DFT results

- CuAlSnSe4 (space group #16): r2SCAN with spin-orbit coupling VBM spin splitting (r2SCAN) 13 meV, r2SCAN-calculated Rashba SOC parameter α of the VB edge 0.30 eV Å, r2SCAN share of the spin texture along one axis near the VBM 61 %, overall uniaxial spin fraction at the valence band maximum in r²SCAN 61 %, conduction-band-edge spin splitting calculated with r²SCAN 1 meV